Computed values

| compound | space group | case | method | remark | result |
|---|---|---|---|---|---|
| MnNi2 | P21/m | +1.5% uniaxial strain along [100] | r2SCAN meta-GGA | doubtful | energy relative to the unstrained cell 0.994 meV/atom; uniaxial stress, positive in tension 2.266 GPa |
| Ba3SrAu2O | C2/m, #12 | under uniaxial strain of +1% in the [010] direction | MACE-MPA-0 (machine-learned potential) | - | energy relative to the unstrained cell 0.392 meV/atom; uniaxial stress, positive in tension 0.374 GPa |
| double perovskite LiLa2NbO6 | - | under uniaxial strain of +1% in the [001] direction | DFT (PBEsol) | - | energy relative to the unstrained cell 0.488 meV/atom; uniaxial stress, positive in tension 1.362 GPa |
| Ba2HfZrF12 | C222, #21 | biaxially strained by +1.5% in the (100) plane | r2SCAN meta-GGA | - | energy relative to the unstrained cell 2.952 meV/atom; mean in-plane stress, positive in tension 2.638 GPa |